* Ga2AlBN4 [P-42m], +1.5% biaxial strain in the (001) plane: r2SCAN lowest optical phonon at the zone centre (negative if imaginary) 203.5 cm⁻¹, mean lattice thermal conductivity at 300 K 66.93 W/(m K), lattice thermal conductivity across the c axis at 300 K 71.65 W/(m K), lattice thermal conductivity along the c axis at 300 K 57.50 W/(m K), mean lattice thermal conductivity at 300 K with a single isotope of each element 71.06 W/(m K)
* Au3HgTa4Zr4 [I4mm]: MACE-MPA-0 (machine-learned potential) lowest optical phonon at the zone centre (negative if imaginary) 45.48 cm⁻¹
* AlLa3S [Pm-3m]: r2SCAN lowest optical phonon at the zone centre (negative if imaginary) 15.97 cm⁻¹
* AlGa3BP5 [R3m], under uniaxial strain of -2.25% in the [11-20] direction, other dimensions fixed: PBEsol lowest optical phonon at the zone centre (negative if imaginary) 58.49 cm⁻¹
* Hg7Cu [Fmmm], on the lattice of Ag7Cu: PBEsol lowest optical phonon at the zone centre (negative if imaginary) 24.28 cm⁻¹
* Ru2VTa [P4/mmm], at the lattice parameters of ZrVRu2: PBEsol lowest optical phonon at the zone centre (negative if imaginary) 54.53 cm⁻¹
* PbTi8Ge3 [Imm2]: PBEsol lowest optical phonon at the zone centre (negative if imaginary) 90.36 cm⁻¹
* Cd2ThS4 [Cmmm]: r2SCAN lowest optical phonon at the zone centre (negative if imaginary) 22.45 cm⁻¹